B20 manganese monosilicide, (001)-plane biaxial strain: -1.6% by PBEsol (remark: doubtful) -> E$_{strain}$ 8.908 meV per atom
lanthanum zirconate pyrochlore, -2.4% strain along [001], no Poisson relaxation by PET-OMAD-S (machine-learned potential) -> E$_{strain}$ 4.333 meV per atom, stress along the uniaxial loading direction (positive for tension) -4.660 GPa
Ga5AlN6 (R3), -2.4% biaxial strain in the (0001) plane by PET-OMat-S (machine-learned potential) -> E$_{strain}$ 18.13 meV per atom, avg. in-plane stress (+ = tension) -10.84 GPa
Mg3ZnS3Se (Pmm2), -3% biaxial strain in the (001) plane, other dimensions held by WC -> E$_{strain}$ 17.39 meV per atom, avg. in-plane stress (+ = tension) -4.345 GPa
CdSb (Pbca), +1.5% biaxial strain in the (001) plane, other dimensions held by PBE -> E$_{strain}$ 3.750 meV per atom, avg. in-plane stress (+ = tension) 1.276 GPa
pre-perovskite PbTiO3 (I4/m), +3.6% biaxial strain in the (001) plane, other dimensions held by r2SCAN -> E$_{strain}$ 11.42 meV per atom, avg. in-plane stress (+ = tension) 3.441 GPa
Na2CdSnSe4 (C2/m), -2.25% biaxial strain in the (010) plane by PBEsol -> E$_{strain}$ 6.491 meV per atom, avg. in-plane stress (+ = tension) -1.922 GPa
NaLaTi$_{2}$O$_{6}$ (sodium lanthanum titanate) (I$\bar{4}$2m), (100)-plane biaxial strain: +2.4% by PBE -> E$_{strain}$ 12.72 meV per atom, avg. in-plane stress (+ = tension) 7.165 GPa
W$_{2}$MoGeSi$_{5}$ (Fmm2), ε$_{biax}$ = +2.4% in the (001) plane, all other strains zero by LDA -> E$_{strain}$ 24.85 meV per atom, avg. in-plane stress (+ = tension) 11.86 GPa
LuBa$_{2}$Cu$_{3}$O$_{6}$ (P4/mmm), ε$_{biax}$ = +2% in the (110) plane, all other strains zero by PET-OMat-S (machine-learned potential) -> E$_{strain}$ 7.351 meV per atom, avg. in-plane stress (+ = tension) 3.735 GPa
HfTi$_{2}$Nb$_{2}$N$_{5}$ (R$\bar{3}$m), uniaxially strained by +2.4% along [11$\bar{2}$0] by PET-MAD-S 1.6 (machine-learned potential) -> E$_{strain}$ 4.666 meV per atom, stress along the uniaxial loading direction (positive for tension) 5.995 GPa
CoCuSi$_{2}$ (Pmc2$_{1}$), (001)-plane biaxial strain: +2.25% by PBEsol (remark: doubtful) -> E$_{strain}$ 8.446 meV per atom
rock-salt AgCl (Fm-3m), +0.8% uniaxial strain along [001] by GFN1-xTB (tight binding) -> E$_{strain}$ 0.339 meV per atom, stress along the uniaxial loading direction (positive for tension) 0.625 GPa
ScInAlGaN$_{4}$ (Imma), ε$_{biax}$ = +1.6% in the (010) plane, all other strains zero by PET-OMat-S (machine-learned potential) -> E$_{strain}$ 7.895 meV per atom, avg. in-plane stress (+ = tension) 7.177 GPa
BN (boron nitride) (P$\bar{6}$m2), (0001)-plane biaxial strain: +3% by LDA -> E$_{strain}$ 50.81 meV per atom, avg. in-plane stress (+ = tension) 30.25 GPa
Fe$_{3}$Pt$_{2}$Ni$_{3}$ (Pmmm), +1.5% [100]/[010] shear strain by PET-OMat-S (machine-learned potential) -> E$_{strain}$ 1.052 meV per atom, shear stress 1.806 GPa
monoclinic zirconia, (100)-plane biaxial strain: -0.8% by rigid-ion Morse (force field) -> E$_{strain}$ 2.141 meV per atom, avg. in-plane stress (+ = tension) -3.715 GPa
Mg$_{3}$ZnS$_{2}$Se$_{2}$ (I4/mmm), uniaxially strained by +2.25% along [100] by MACE-MPA-0 (machine-learned potential) -> E$_{strain}$ 2.957 meV per atom, stress along the uniaxial loading direction (positive for tension) 2.145 GPa
Ti$_{2}$TaC$_{2}$Si (P6$_{3}$mc), ε$_{biax}$ = +2.25% in the (0001) plane, all other strains zero by PBE (remark: doubtful) -> E$_{strain}$ 16.43 meV per atom
chalcopyrite ZnSiAs2 (I-42d), -2% biaxial strain in the (100) plane by PET-MAD-S 1.6 (machine-learned potential) -> E$_{strain}$ 6.440 meV per atom, avg. in-plane stress (+ = tension) -2.427 GPa
Cd4S3Te (P3m1), -2.4% biaxial strain in the (0001) plane by PET-MAD-S 1.6 (machine-learned potential) -> E$_{strain}$ 8.498 meV per atom, avg. in-plane stress (+ = tension) -2.090 GPa
SrTiO3 (Amm2), +3% uniaxial strain along [001], other dimensions held by LDA (remark: doubtful) -> E$_{strain}$ 9.630 meV per atom, stress along the uniaxial loading direction (positive for tension) 8.384 GPa
Pt$_{3}$Pd$_{5}$Si$_{8}$ (Pm), +2.4% [001]/[010] shear strain by SevenNet-l3i5 (machine-learned potential) -> E$_{strain}$ 0.939 meV per atom, shear stress 0.820 GPa
BiSb5Te9, sheet, +2% uniaxial strain along a shortest lattice vector by PET-OMat-S (machine-learned potential) -> E$_{strain}$ 1.941 meV per atom, 2D uniaxial stress σ (positive in tension) 0.897 N/m
In2PtBi2 (C2/c), +1.2% biaxial strain in the (001) plane by PBE -> E$_{strain}$ 2.019 meV per atom, avg. in-plane stress (+ = tension) 0.995 GPa
AlB5N6 (P3m1), -2% uniaxial strain along [1-100] by GFN1-xTB (tight binding) -> E$_{strain}$ 5.416 meV per atom, stress along the uniaxial loading direction (positive for tension) -12.96 GPa
CoPt2NiSi4 (Pm), +6.75% shear strain between [001] and [010] by MACE-MPA-0 (machine-learned potential) -> E$_{strain}$ 18.30 meV per atom, shear stress 6.320 GPa
BiCl3 (Pm-3m), -1% biaxial strain in the (001) plane by PBEsol -> E$_{strain}$ 2.534 meV per atom, avg. in-plane stress (+ = tension) -1.066 GPa
Pb2ZrTiO6 (I4/m), -1.2% biaxial strain in the (001) plane by MACE-MPA-0 (machine-learned potential) -> E$_{strain}$ 3.148 meV per atom, avg. in-plane stress (+ = tension) -3.141 GPa
MgYAuPb (F$\bar{4}$3m), ε$_{biax}$ = +2% in the (001) plane, all other strains zero by SevenNet-0 (machine-learned potential) -> E$_{strain}$ 6.638 meV per atom, avg. in-plane stress (+ = tension) 2.140 GPa
WSTe (P$\bar{6}$m2), uniaxially strained by +3.6% along [11$\bar{2}$0] by optB88-vdW (remark: doubtful: it includes the strain energy of another functional's geometry) -> E$_{strain}$ -5.021 meV per atom
Hf2VSe6, sheet, +0.5% biaxial strain in its plane by PET-OMat-S (machine-learned potential) -> E$_{strain}$ 0.431 meV per atom, mean in-plane stress (σ$_{xx}$ + σ$_{yy}$)/2 (negative in compression) 0.356 N/m